First-principles data

Task: estimate the OFR2 result for L10 NiPt.
Answer: crystallographic density Dx 16.32 g cm⁻³ and N(EF) 1.17 per eV per atom

Task: estimate the r2SCAN+U result for LiNiVO4 (P4122).
Answer: crystallographic density Dx 4.36 g cm⁻³ and decomposition energy (negative if stable) -7 meV/atom
When LiNiVO4 (spinel, Fd-3m) is measured, the density is 4.328 g/cm³ (X-ray density).

Task: estimate the r²SCAN result for ordered Ga0.75Al0.25N (Pm, monoclinic).
Answer: crystallographic density Dx 5.44 g cm⁻³, decomposition energy (negative if stable) 4 meV/atom and cohesive energy Ec 4.78 eV/atom

Q: What does r²SCAN give for Nd4HgS2 (R-3m)?
A: The crystallographic density Dx is 7.02 g cm⁻³, the decomposition energy (negative if stable) is 92 meV/atom and the N(EF) is 0.59 per eV per atom.

Q: What does r2SCAN+rVV10 give for La3As2O (Pnma, orthorhombic)?
A: The crystallographic density Dx is 6.24 g cm⁻³, the decomposition energy (negative if stable) is 33 meV/atom, the cohesive energy Ec is 5.84 eV/atom and the N(EF) is 0.53 per eV per atom.

Q: What does r2SCAN+D4 give for BiSb (R3m)?
A: The crystallographic density Dx is 8.21 g cm⁻³ and the decomposition energy (negative if stable) is -9 meV/atom.
In experiments on BiSb (R-3m), the density is 8.392 g/cm³ (284.15 K, specific gravity of Bi-Sb alloy).

Q: What does r²SCAN give for SrPtZn3Ge (P-6m2, hexagonal)?
A: The crystallographic density Dx is 8.04 g cm⁻³, the decomposition energy (negative if stable) is 219 meV/atom, the cohesive energy Ec is 2.99 eV/atom and the N(EF) is 0.41 per eV per atom.

Q: What does r2SCAN+rVV10 give for Ti4CN (Imma, orthorhombic)?
A: The crystallographic density Dx is 4.72 g cm⁻³, the decomposition energy (negative if stable) is 38 meV/atom, the cohesive energy Ec is 6.47 eV/atom and the N(EF) is 0.49 per eV per atom.

Q: What does r2SCAN+rVV10 give for Sr3LaNb3O12 (R3)?
A: The crystallographic density Dx is 5.78 g cm⁻³, the decomposition energy (negative if stable) is 2 meV/atom and the cohesive energy Ec is 6.74 eV/atom.

Q: What does PBEsol give for Mo5Ge3 (I4/mcm, tetragonal)?
A: The crystallographic density Dx is 9.79 g cm⁻³, the decomposition energy (negative if stable) is 41 meV/atom and the N(EF) is 0.56 per eV per atom.

Task: estimate the r²SCAN result for LaTaSi3 (P63/mmc, hexagonal).
Answer: crystallographic density Dx 6.92 g cm⁻³, decomposition energy (negative if stable) 15 meV/atom, cohesive energy Ec 5.82 eV/atom and N(EF) 0.48 per eV per atom

Task: estimate the r²SCAN result for LaCu (Pnma).
Answer: crystallographic density Dx 6.81 g cm⁻³, decomposition energy (negative if stable) -9 meV/atom and N(EF) 0.55 per eV per atom